Computed values

## polar Pca2₁ phase of ZrO$_{2}$ with 3.12 cat.% Ba and compensating vacancies on 1.56% of O sites, +1% biaxial strain relative to the polar phase's (001) plane, lowest-energy orientation for this phase, one Zr$_{31}$BaO$_{63}$ SQS cell
r²SCAN+rVV10 results
effective coordination number of Ba: 6.9
mean bond length of barium atoms: 2.605 angstrom
effective coordination number of Zr: 6.6
mean bond length of zirconium atoms: 2.146 angstrom
effective coordination number of O: 3.3
mean bond length of oxygen atoms: 2.146 angstrom